According to PET-OMat-S (machine-learned potential), CrHgO2 [R-3m] has a bulk modulus of 111 GPa.
According to GGA-PBEsol, Mg1 O8 Si1 Zn5 [#71] (in the Zn$_{5}$CdSiO$_{8}$ lattice) has a theoretical band-gap energy of 1.3 eV.
According to HSEsol, φ-AgIn2 [I4/mcm] has a DOS near E$_{F}$ (about ±0.2 eV) of 0.305 states/eV per atom.
According to HSE06, Ca1 O5 Se2 [#15] has a theoretical band-gap energy of 4.7 eV.